Calculated properties

PBE+U predicts that Cs1 Nb2 O8 V1 (P-3) has a formation energy per atom of -2.7 eV per atom.

MACE-MPA-0+D3(BJ) (machine-learned potential) predicts that Ge1 O2 (P4_2/mnm) (on the lattice of TiO2) has an arithmetic mean of the Voigt and Reuss shear moduli of 106.0 GPa, an E_Hill of 248.8 GPa, an elastic modulus C11 of 179.5 GPa, an elastic modulus C12 of 44.41 GPa, an elastic modulus C13 of 106.7 GPa and an elastic modulus C33 of 401.4 GPa. In the lab, unstrained Ge1 O2 (rutile structure, P42/mnm) shows a C11 of 337.2 GPa (298 K), a C12 of 188.2 GPa (298 K), a C13 of 187.4 GPa (298 K) and a C33 of 599.4 GPa (298 K). In the lab, unstrained Ge1 O2 (rutile, P42/mnm) shows a shear modulus of 150.9 GPa (293 K, Hill average of single-crystal elastic constants, ultrasonic pulse). In the lab, unstrained Ge1 O2 (tetragonal, P42/mnm) shows a Young's modulus of 378 GPa (isotropic average).

GGA-PBEsol predicts that HfSi5N8 (I-4) (-1.6% uniaxial strain along [001]) has a cell length a of 6.709 Å, a c-axis lattice parameter of 6.479 Å, a density of 4.907 g/cm^3, a mean distance to the closest neighbouring atom of 1.756 Å, a minimum first-shell distance around N of 1.707 Å and a longest N bond length in the first coordination shell of 1.809 Å.

r2SCAN+D3(BJ) predicts that CdI2-type HfTe2 has an electronic DOS in a window of about ±0.2 eV centered on the Fermi energy of 0.158 states/eV per atom and an average vF of 3.666 10⁵ m/s.

r²SCAN predicts that Al1 Ga2 In1 O6 (R3) (+3.38% shear strain between [0001] and [11-20]) has a calculated band-gap energy of 3.4 eV.

GGA-PBE predicts that Sr2HfSnO6 (C2/m) (remark: doubtful: it includes the strain energy of another functional's geometry) has a formation energy per atom of -2.8 eV per atom.

PBE0 gives Ga4 S1 Se1 Te2 (P3m1) a calculated band-gap energy of 1.8 eV.

GGA-PBEsol predicts that ordered Hf0.5Ti0.5O2 (P2_1) (-2.25% biaxial strain in the (001) plane) has a cell length a of 4.822 Å, a lattice constant b of 4.912 Å, a c-axis lattice parameter of 5.195 Å, a density of 7.926 g/cm^3, a mean distance to the closest neighbouring atom of 1.960 Å and a minimum first-shell distance around Hf of 1.994 Å. When unstrained Hf0.5Ti0.5O2 (Pbcn) is measured, the density is 7.21 g/cm³.

SCAN predicts that MgPbO2 (Amm2) (remark: doubtful: it includes the strain energy of another functional's geometry) has a formation energy per atom of -1.8 eV per atom.

GGA-PBE predicts that ordered Sn0.5Ge0.5Se (R-3m) has a cell length a of 4.140 Å, a c-axis lattice parameter of 20.36 Å, a density of 5.758 g/cm^3, a mean distance to the closest neighbouring atom of 2.898 Å, a minimum first-shell distance around Sn of 3.002 Å and a longest Sn bond length in the first coordination shell of 3.002 Å.

GGA-PBE predicts that a 2D sheet of B2 N1 P1 (-0.8% uniaxial strain along a shortest lattice vector) has an electron affinity χ of 3.2 eV.

GGA-PBEsol gives a 2D sheet of Fe1 Ga2 Li3 S6 (remark: not the ground state) a mean distance to the closest neighbouring atom of 2.316 Å, a thickness t measured between outermost atomic centres of 2.634 Å, a cell length a of 5.473 Å, a lattice constant b of 16.44 Å and a ⟨d⟩ from the Fe site to its 4 NNs of 2.298 Å.